PBEsol gives Co3 Ge1 Ir1 Si3 [R3] (10 GPa) a change in volume of -3.788 %.
PBEsol predicts that Pb3Ge2Se5 [R-3m] (at 1 GPa) has a change in volume of -1.647 %.
PBE predicts that BaPbV2Se6 [P-6m2] (at 6 GPa) has a change in volume of -10.80 %.
PBEsol predicts that As5 Ga2 In4 P1 [P3m1] (1.5 GPa) has a change in volume of -2.280 %.